r2SCAN on HSE06 geometries predicts that a lanthanum-on-hafnium substitution complexed with a lithium interstitial defect in baddeleyite-type HfO2 (charge +2, spin 1, about C1 symmetry, nucleus: La with 7 O at 2.29 to 2.44 Å, part of the defect, 2.38 Å from the atom with the most spin) has a net unpaired spin inside the atomic Voronoi polyhedron of 0.041 electrons.

DFT-HSE06 predicts that carbon on the silicon site complexed with a titanium-on-silicon substitution in 4H-SiC (4H polytype, charge -1, spin 1/2, on the quasi-cubic site of Si and the quasi-cubic site of Si, about C1 symmetry, nucleus: Si with 4 C at 1.83 to 1.90 Å, 3.16 Å from the atom with the most spin) has a net unpaired spin inside the atomic Voronoi polyhedron of 0.011 electrons, a s contribution to the site's PAW-sphere spin magnetisation of 0.004 electrons and a p-projected spin magnetization within the atom's PAW sphere of 0.006 electrons.